First-principles data

1. WSi₂ (space group I4/mmm), 0.2 at.% excess W: PBEsol + transition-state theory with r²SCAN vibrations (remark: the same calculation in r2SCAN missed its lab check on diffusion in compounds; may not be converged with the cell's size; a lower path may exist) diffusion activation energy Q of Si in the c direction at 300 °C (net atomic transport, not tracer) 1.91 eV, lg D of Si parallel to c at 100 °C, mass-transport diffusivity rather than tracer diffusivity, D in cm² s⁻¹ -28.1, lg D of Si parallel to c at 300 °C, mass-transport diffusivity rather than tracer diffusivity, D in cm² s⁻¹ -19.1, lg D of Si parallel to c at 400 °C, mass-transport diffusivity rather than tracer diffusivity, D in cm² s⁻¹ -16.6